With PBE+U, we obtain for Gd3AlP3 (gadolinium aluminum phosphide) (#64) a cell parameter a of 17.57 Å, a lattice parameter b of 5.945 Å and a length of lattice vector c of 11.94 Å.

Calculations on NpAsS (#129) with r²SCAN yield a V/N of 21.5 Å³/atom.

Calculations on RbRhS2 (rubidium rhodium sulfide) (#160) with PET-OMAD-S (machine-learned potential) yield an elastic stiffness c44 of 31.66 GPa, a VRH Poisson's ratio of 0.285, a longitudinal sound velocity vl (polycrystalline) of 4.784 km s⁻¹, a vt (polycrystal) of 2.625 km s⁻¹ and a Debye temperature from elastic constants of 318.2 K.

Experiment gives unstrained MgTe (zincblende, F-43m) a band gap of 3.4 eV (direct, low temperature). With M06-SX, we obtain for NiAs-type magnesium telluride (+1.5% biaxial strain in the (0001) plane) a calculated minimum direct energy gap of 2.738 eV, a directional harmonic mean hole mass ⟨1/mh*⟩⁻¹ of 0.303 mₑ, a total energy per atom referenced to zero strain of 3.925 meV per atom and a mean in-plane stress (negative in compression) of 1.600 GPa.

Calculations on MgCdSSe (#160) (-1.5% uniaxial strain along [0001]) with GGA-PBEsol yield a V/N of 25.2 Å³/atom.

With PET-OMat-S (machine-learned potential), we obtain for plutonium(III) fluoride (#194) a V/N of 13.5 Å³/atom.

With HSE06+D3(BJ), we obtain for Nb2Pt2Se5Te3 (#156) (remark: doubtful: the average over energy may be far from the value at the Fermi level itself, and can even change the other way) a DOS within ~0.4 eV of EF of 0.365 states/eV per atom.

Calculations on La4IrO7 (lanthanum iridium oxide) (#12) with vdW-DF-C09 (remark: doubtful: it includes the strain energy of another functional's geometry) yield an E_form of -3.17 eV atom⁻¹.

With r2SCAN+rVV10, we obtain for HgMnF6 (mercury manganese fluoride) (#12) a V/N of 12.0 Å³/atom.

Calculations on CuNiAl12 (R-3) with DFT-LDA yield a DOS within ~0.4 eV of EF of 0.395 states/eV per atom.

With r²SCAN, we obtain for W2RuPt intermetallic (#47) a DOS within ~0.2 eV of EF of 0.512 states/eV per atom, an average Fermi velocity of 5.461 10⁵ m/s, a shear modulus (VRH average) of 159.3 GPa, a modulus of elasticity (Hill average) of 409.1 GPa, a VRH Poisson's ratio of 0.284 and a longitudinal sound velocity vl (polycrystalline) of 5.373 km s⁻¹.

Calculations on HgTa2O6 (mercury tantalum oxide) (#136) (-1.5% biaxial strain in the (001) plane) with TM yield a total energy per atom referenced to zero strain of 4.345 meV per atom and a mean in-plane stress (negative in compression) of -3.376 GPa.

Calculations on Pt5Pd3 intermetallic (#166) with PBEsol+DMFT yield a largest persistent d-electron local moment in the paramagnet of 0.105 μB, a highest instantaneous on-site magnetic moment of the d electrons of 0.759 μB and a quasiparticle mass enhancement factor m*/mb of 1.068.

With GGA-PBEsol, we obtain for Ni3AgCuGa3 intermetallic (#25) a V/N of 12.9 Å³/atom.

With r²SCAN, we obtain for Ce2HfO6 (cerium hafnium oxide) (#164) (-1% uniaxial strain along [0001]) (remark: doubtful) an effective mass of electrons of 4.35 mₑ.

Calculations on ZrCoGe (zirconium cobalt germanide) (#62) (-2% uniaxial strain along [010]) with r²SCAN yield a V/N of 15.2 Å³/atom.